## FeB-type MnB, (001) facet, 4.1-Å-thick slab
r²SCAN results
density of states within about 0.2 eV of the Fermi level: 0.583 states/eV per atom
spin polarisation near the Fermi level: -48.03 %
largest spin moment on one atom: 3.449 μB

## PtVSi (F4̄3m, #216)
GGA-PBE results
density of states within about 0.2 eV of the Fermi level: 0.716 states/eV per atom
spin polarisation near the Fermi level: 98.91 %
largest spin moment on one atom: 1.190 μB

## GaFe₂N (P2₁, #4), (100) facet, 12.2-Å-thick slab
GGA-PBEsol results
density of states within about 0.2 eV of the Fermi level: 0.738 states/eV per atom
spin polarisation near the Fermi level: -43.55 %
largest spin moment on one atom: 2.153 μB

## tetragonal BaNi2As2 (I4/mmm), (101) surface, 11.6 Å film
PW91 results
density of states within about 0.2 eV of the Fermi level: 0.690 states/eV per atom

## CoNiCu, (100) film, about 12 Å thick ({0001} on the underlying hexagonal axes)
r²SCAN results
density of states within about 0.2 eV of the Fermi level: 0.824 states/eV per atom
spin polarisation near the Fermi level: -62.81 %
largest spin moment on one atom: 1.969 μB

## L12 Fe3Pt (Pm-3m), (111) surface, 4.2 Å film
GGA-PBEsol results
density of states within about 0.2 eV of the Fermi level: 1.192 states/eV per atom
spin polarisation near the Fermi level: -73.82 %
largest spin moment on one atom: 2.796 μB

## Rh₅Ir (C2/m, #12), (100) facet, 13.3-Å-thick slab
GGA-PBEsol results
density of states within about 0.2 eV of the Fermi level: 1.418 states/eV per atom

## BC8 Sn
GGA-PBEsol results
density of states within about 0.2 eV of the Fermi level: 0.295 states/eV per atom

## Cu₂CoTi (Pmmm, #47), (110) facet, 8.7-Å-thick slab
GGA-PBE results
remark: doubtful
density of states within about 0.2 eV of the Fermi level: 0.871 states/eV per atom
spin polarisation near the Fermi level: -30.69 %
largest spin moment on one atom: 1.133 μB

## NiCoAs₂ (P3̄m1, #164)
GGA-PBEsol results
density of states within about 0.2 eV of the Fermi level: 0.692 states/eV per atom
mean Fermi velocity: 4.283 10⁵ m/s

## ScHf3, (0001) film, about 10 Å thick, with Ta for the outermost Hf
GGA-PBE results
density of states within about 0.2 eV of the Fermi level: 1.204 states/eV per atom

## TaSe₂ (P6₃/mmc, #194), 2D slab, 2L
PBE+D3(BJ) results
density of states within about 0.2 eV of the Fermi level: 0.780 states/eV per atom